Within r²SCAN, Ta₂NiAl₃ (R3̄m) is found to have an electronic DOS in a window of about ±0.4 eV centered on the Fermi energy of 0.517 states/eV per atom.
An indium substitutional on gold (next to 10 Ag and 2 Au) in Au₃Ag₇ (P1̄) (site fraction 1/9) was studied in r²SCAN, where its electronic DOS in a window of about ±0.4 eV centered on the Fermi energy equals 0.252 states/eV per atom.
GaB₃N₂P₂ (Cm) was studied in BEEF-vdW, where its electronic DOS in a window of about ±0.4 eV centered on the Fermi energy equals 0.109 states/eV per atom.
Neutral interstitial hydrogen in ordered In₂.₅Ga₀.₅S₄ (I4̄) (28-atom supercell) was studied in GGA-PBEsol, where its electronic DOS in a window of about ±0.4 eV centered on the Fermi energy equals 0.219 states/eV per atom.
Rh substituting for Al in Pt3Al (Pm-3m) (1 in 8) was studied in r2SCAN+D3(BJ), where its electronic DOS in a window of about ±0.4 eV centered on the Fermi energy equals 0.756 states/eV per atom.
Within GGA-PBEsol, an oxygen substitutional on nitrogen (next to 3 Mo and 3 Zr) in ZrMoN₂ (Pnma) (site fraction 1/16) is found to have an electronic DOS in a window of about ±0.4 eV centered on the Fermi energy of 0.297 states/eV per atom.
ordered Ta₂.₅Nb₁.₅CN (P3m1) was studied in r2SCAN-L, where its electronic DOS in a window of about ±0.4 eV centered on the Fermi energy equals 0.388 states/eV per atom.
Mg substituting for Sc (3-fold site) in Sc3P (Pnma) (1 in 24) was studied in r²SCAN, where its electronic DOS in a window of about ±0.4 eV centered on the Fermi energy equals 0.899 states/eV per atom.
Within r²SCAN, an iron substitutional on copper in Zr₅CuSb₃ (P6₃/mcm) (site fraction 1/4) is found to have an electronic DOS in a window of about ±0.4 eV centered on the Fermi energy of 0.580 states/eV per atom.
V₂CrCo (P4/mmm) was studied in SCAN+rVV10, where its electronic DOS in a window of about ±0.4 eV centered on the Fermi energy equals 0.764 states/eV per atom, its spin polarization near the Fermi level equals 37.60 % and its maximum spin magnetic moment on a single atom equals 1.395 Bohr magnetons.
A neutral oxygen vacancy (next to 1 Ru) in LiBa₃Ru₂O₉ (P3̄m1) (30-atom supercell) was studied in GGA-PBEsol, where its electronic DOS in a window of about ±0.4 eV centered on the Fermi energy equals 0.633 states/eV per atom.
Within vdW-DF-cx, a neutral manganese antisite on the palladium site in MnPdAl₂ (P4/mmm) (32-atom supercell) is found to have an electronic DOS in a window of about ±0.4 eV centered on the Fermi energy of 0.581 states/eV per atom, a spin polarization near the Fermi level of -31.77 %, a net spin magnetic moment per cell of 19.9 Bohr magnetons and a maximum spin magnetic moment on a single atom of 2.599 Bohr magnetons.
A cesium substitutional on rubidium in Rb₂NaHgF₆ (I4/m) (site fraction 1/6) was studied in vdW-DF3-opt1, where its electronic DOS in a window of about ±0.4 eV centered on the Fermi energy equals 0.504 states/eV per atom.
A cadmium substitutional on calcium in SrCa₂Zn₂ (P4/mbm) (6.25% Cd doping) was studied in GGA-PBEsol, where its electronic DOS in a window of about ±0.4 eV centered on the Fermi energy equals 0.770 states/eV per atom.
Zr5AlSn3 (P63/mcm) was studied in LDA, where its electronic DOS in a window of about ±0.4 eV centered on the Fermi energy equals 0.677 states/eV per atom.
Within r²SCAN, the neutral calcium self-interstitial in Ca₂Ir₃O₈ (R3̄m) (26-atom supercell) (remark: doubtful: the average over energy may be far from the value at the Fermi level itself, and can even change the other way) is found to have an electronic DOS in a window of about ±0.4 eV centered on the Fermi energy of 0.362 states/eV per atom.
Within r²SCAN, IrCu₆ (P1̄) is found to have an electronic DOS in a window of about ±0.4 eV centered on the Fermi energy of 0.482 states/eV per atom.
Within HISS, PtAu₂Zn (P4/mmm) is found to have an electronic DOS in a window of about ±0.4 eV centered on the Fermi energy of 0.141 states/eV per atom.
A barium substitutional on scandium in AlB2-type ScB₂ (site fraction 1/8) was studied in GGA-PBEsol, where its electronic DOS in a window of about ±0.4 eV centered on the Fermi energy equals 0.375 states/eV per atom.
A bismuth substitutional on arsenic in Co₃AsO₈ (R3̄m) (site fraction 1/4) was studied in GGA-PBEsol, where its electronic DOS in a window of about ±0.4 eV centered on the Fermi energy equals 0.694 states/eV per atom, its spin polarization near the Fermi level equals -61.62 %, its net spin magnetic moment per cell equals 8 Bohr magnetons and its maximum spin magnetic moment on a single atom equals 0.522 Bohr magnetons.
Nb₃B₂ (P4/mbm) was studied in HSEsol, where its electronic DOS in a window of about ±0.4 eV centered on the Fermi energy equals 0.236 states/eV per atom.
Within HISS, Ti substituting for Sc (next to 1 Co, 4 Rh, 6 Sc and 3 Zn) in Sc4Rh2CoZn (R-3m) (1 in 16) is found to have an electronic DOS in a window of about ±0.4 eV centered on the Fermi energy of 0.343 states/eV per atom.
Within OFR2, HfTiNiSi₃ (Pm) is found to have an electronic DOS in a window of about ±0.4 eV centered on the Fermi energy of 0.667 states/eV per atom.
A silver substitutional on gold in BaAu₂Ga₂ (I4/mmm) (site fraction 1/10) was studied in r2SCAN+SOC, where its electronic DOS in a window of about ±0.4 eV centered on the Fermi energy equals 0.496 states/eV per atom.